PBEsol predicts that Pt2Cu3Al4 in P2/m has an electronic density of states near the Fermi level (within about 0.4 eV) of 0.348 states/eV per atom.
r2SCAN gives neutral interstitial H in orthorhombic ScAl₂ in Cmmm (periodic cell with 72 atoms) an electronic density of states near the Fermi level (within about 0.4 eV) of 0.360 states/eV per atom.